PBEsol gives a neutral Zn-on-Sc antisite in Mg4ScZn5 (space group P4/mmm) (40-atom cell, from the pure elements) a formation energy E_f of 0.91 eV.

r2SCAN+D3(BJ) predicts that Al1 Cu3 In2 Se6 (space group C2) has an effective mass of electrons of 0.17 m_e.

r2SCAN gives Tl substituting for In in In2CuMnS4 (space group I-42m) (1 in 8) (remark: doubtful: the cells may differ in a second way, such as a distortion that only some of them made, so their differences needn't come from the stated change) a density of states within about 0.4 eV of the Fermi energy of 0.196 states/eV per atom, a spin polarization ratio near the Fermi energy of -30.21 % and a net magnetic moment of the simulation cell (spin only) of 19.05 Bohr magnetons.

PBEsol gives a Mg4 Ni1 Rh1(1 0 0) slab (space group I422) (12.4 Å thin film) a specific surface energy of 1.47 J/m2.

r2SCAN predicts that a neutral Y vacancy defect in Ni2 Y1 Zn3 (space group P6/mmm) (36-atom supercell) has an avg. 1NN radial relaxation around the defect (+ outward, − inward) of 0.005 Å and a maximum atomic displacement in the host lattice of 0.053 Å.

mBEEF predicts that an Ag-on-Rh substitution in Hf1 Ni4 Rh1 (space group F-43m) (sublattice concentration 1/4) has a density of states within about 0.4 eV of the Fermi energy of 0.957 states/eV per atom.

HSEsol gives SrH2S2 (space group P-3m1) a calculated minimum direct band gap of 4.637 eV and a hole eff. mass (directional harmonic avg.) of 0.851 m_e.

r2SCAN predicts that Hf2ZnN (space group Cmcm) has a density of states within about 0.4 eV of the Fermi energy of 0.371 states/eV per atom.

HSE06 gives Cu substituting for Mg in MgIn2O4 (space group Imma) (1 in 4) a net magnetic moment of the simulation cell (spin only) of 1 Bohr magnetons and a largest local magnetic moment (spin contribution) of 0.798 Bohr magnetons.

PBE0 predicts that Ga substituting for Cu in CuInTe2 (space group I-42d) (1 in 8) has a calculated maximum gap around the Fermi energy of 0.420 eV and a largest local magnetic moment (spin contribution) of 0.000 Bohr magnetons. When undoped CuInTe2 (chalcopyrite, I-42d) is measured, the band gap is 0.95 eV (298 K).

PBEsol gives the (100) surface of Ba2InO3F (space group P4/nmm) (8.3 Å film) a specific surface energy of 0.71 J/m2.

HSE06 predicts that an As1 H1 Sr1(1 1 0) slab (space group P21/m) (6.3 Å thin film) has a calculated minimum direct band gap of 1.970 eV.